DFT results

CaLa₂Pt₂ (#127), point defect V_Pt⁰, pure-element reservoirs, 30-atom supercell by DFT (r2SCAN) → formation energy E_f 2.66 eV
Cd2SnBr6 (C2/m), In substituting for Cd, 1 in 8 by r²SCAN+D3(BJ) → length of lattice vector a 17.27 Å, lattice parameter b 4.096 Å, c-axis length 8.023 Å, mean dopant–neighbour distance over the 6 closest atoms 2.919 Å, change in average atomic volume 0.828 %
Rb₂H₂Te (#15) by DFT (PBEsol) (remark: without LO-TO splitting) → highest optical phonon frequency at Γ 4052 1/cm
La₂SnO (100) (#129), 9.4 Å thick film by SOGGA → DOS within ~0.2 eV of EF 0.431 states/eV per atom